{"compound": "HfZrTiNi2Pd2As4", "space_group": "Pm, #6", "method": "DFT (r2SCAN)", "n(Ni 3d) per atom summed over filled states": 8.9, "mean energy of the filled nickel 3d states measured from the Fermi level [eV]": -2.15, "n(Pd 4d) per atom summed over filled states": 9.2, "mean energy of the filled palladium 4d states measured from the Fermi level [eV]": -3.79, "n(As 4s) per atom summed over filled states": 1.6, "mean energy of the filled arsenic 4s states measured from the Fermi level [eV]": -12.18}
{"compound": "La2Ni4ZnAs3", "space_group": "P-4m2, #115", "method": "DFT (r2SCAN)", "n(Zn 3d) per atom summed over filled states": 10, "mean energy of the filled zinc 3d states measured from the Fermi level [eV]": -7.60, "n(As 4s) per atom summed over filled states": 1.5, "mean energy of the filled arsenic 4s states measured from the Fermi level [eV]": -11.76, "n(As 4p) per atom summed over filled states": 3.8, "mean energy of the filled arsenic 4p states measured from the Fermi level [eV]": -4.04}
{"compound": "sodium cuprate(III) (NaCuO2)", "space_group": "C2/m, #12", "method": "DFT (r2SCAN)", "n(Cu 3d) per atom summed over filled states": 9.0, "mean energy of the filled copper 3d states measured from the valence band edge [eV]": -3.02, "n(O 2p) per atom summed over filled states": 5.1, "mean energy of the filled oxygen 2p states measured from the valence band edge [eV]": -2.70}
{"compound": "RaLa3Ni2O8", "space_group": "Amm2, #38", "method": "r²SCAN+U", "n(O 2p) per atom summed over filled states": 5.0, "mean energy of the filled oxygen 2p states measured from the valence band edge [eV]": -2.40}
{"compound": "Yb2Cd(BO3)2", "space_group": "C2/m, #12", "method": "DFT (r2SCAN)", "n(Yb 5d) per atom summed over filled states": 0.9, "mean energy of the filled ytterbium 5d states measured from the Fermi level [eV]": -7.45, "n(Yb 4f) per atom summed over filled states": 13.7, "mean energy of the filled ytterbium 4f states measured from the Fermi level [eV]": -0.13, "n(Cd 4d) per atom summed over filled states": 9.9, "mean energy of the filled cadmium 4d states measured from the Fermi level [eV]": -10.70}
{"compound": "BaNp2F11", "space_group": "Ima2", "method": "r²SCAN+U", "n(Ba 5p) per atom summed over filled states": 5.9, "mean energy of the filled barium 5p states measured from the valence band edge [eV]": -10.60, "n(Np 6d) per atom summed over filled states": 1.2, "mean energy of the filled neptunium 6d states measured from the valence band edge [eV]": -4.92, "n(Np 5f) per atom summed over filled states": 3.5, "mean energy of the filled neptunium 5f states measured from the valence band edge [eV]": -2.00}
{"compound": "TbHI2", "space_group": "R3m, #160", "method": "r²SCAN+rVV10", "n(Tb 5d) per atom summed over filled states": 2.0, "n(H 1s) per atom summed over filled states": 1.2, "mean energy of the filled hydrogen 1s states measured from the valence band edge [eV]": -2.61, "n(I 5p) per atom summed over filled states": 5.2, "mean energy of the filled iodine 5p states measured from the valence band edge [eV]": -1.93}
{"compound": "AcNiGa2", "space_group": "Cmmm", "method": "DFT (r2SCAN)", "n(Ga 4s) per atom summed over filled states": 1.1, "mean energy of the filled gallium 4s states measured from the Fermi level [eV]": -6.39, "n(Ga 4p) per atom summed over filled states": 2.2, "mean energy of the filled gallium 4p states measured from the Fermi level [eV]": -2.62}
{"compound": "SrPdAl", "space_group": "P4/nmm", "method": "DFT (r2SCAN)", "n(Pd 4d) per atom summed over filled states": 9.5, "mean energy of the filled palladium 4d states measured from the Fermi level [eV]": -3.48, "n(Al 3p) per atom summed over filled states": 2.3, "mean energy of the filled aluminum 3p states measured from the Fermi level [eV]": -2.96}
{"compound": "La11Zn4Al9", "space_group": "Cmmm", "method": "DFT (r2SCAN)", "n(La 5d) per atom summed over filled states": 2.4, "mean energy of the filled lanthanum 5d states measured from the Fermi level [eV]": -1.83, "n(La 4f) per atom summed over filled states": 0.2, "mean energy of the filled lanthanum 4f states measured from the Fermi level [eV]": -1.09, "n(Zn 3d) per atom summed over filled states": 9.9, "mean energy of the filled zinc 3d states measured from the Fermi level [eV]": -7.48}
{"compound": "Gd2Ir3Al9", "space_group": "Cmcm, #63", "method": "DFT (r2SCAN)", "n(Al 3p) per atom summed over filled states": 2.1, "mean energy of the filled aluminum 3p states measured from the Fermi level [eV]": -3.54}
{"compound": "Cs2CuHgBr5", "space_group": "Cmc21, #36", "method": "r²SCAN+rVV10", "n(Cs 5p) per atom summed over filled states": 6.0, "mean energy of the filled cesium 5p states measured from the valence band edge [eV]": -8.25, "n(Cu 3d) per atom summed over filled states": 9.9, "mean energy of the filled copper 3d states measured from the valence band edge [eV]": -0.64, "n(Hg 5d) per atom summed over filled states": 10, "mean energy of the filled mercury 5d states measured from the valence band edge [eV]": -6.98}